Simulation summary

| formula | system | theory | remark | dissociation energy at 0 K [eV] |
|---|---|---|---|---|
| gas-phase dissociation Mo(acac)2⁻ (rearranged) → Mo(acac) + acac⁻ | acac: acetylacetonato | ωB97M-V//ωB97X-D3(BJ) | not checked against measurements; a ground state's spin is unsure | 3.31 |
| O atom loss from gas-phase LaO(OH)⁻ to give La(OH)⁻ | - | ωB97M-V//ωB97X-D3(BJ) | not checked against measurements | 7.32 |